Simulation summary

Task: estimate the optB88-vdW//r2SCAN+rVV10 result for HfCl4 adsorbed on a full inhibitor layer of 2,2,6,6-tetramethyl-3,5-heptanedione (enol) (bound by Hthd + OH* → C11H19O2* + H2O; 1.4 per nm²) on amorphous SiO2 with 4.1 OH per nm² (1.45 nm² cell) (remark: not checked against measurements; one patch of a glass that a learned potential made; the reference layer relaxed to a lower form; the slab has a lower form).
Answer: molecular adsorption energy (negative if bound) -1.10 eV

Task: estimate the r2SCAN+rVV10 result for (cyclopentadienyl)tris(dimethylamido)hafnium adsorbed on a full inhibitor layer of aniline (bound by aniline → C6H6N* + ½ H2; 1.9 per nm²) on bare Ru(0001) (1.57 nm² cell) (remark: not checked against measurements).
Answer: molecular adsorption energy (negative if bound) -1.16 eV